formula  space group  case  method  result
Ga2SiO5  Pnma, No. 62  -  r2SCAN  distance from Si to its farthest first-shell neighbor 1.647 Å
URh2Si2  Fmmm  +2.25% biaxial strain in the (110) plane  PBEsol  distance from Si to its farthest first-shell neighbor 2.414 Å; strain component in the direction normal to (110) -0.983 %